DFT results

Task: estimate the PET-OMat-S (machine-learned potential) result for Pd3Ni4 (R3m).
Answer: formation energy 0.06 eV/atom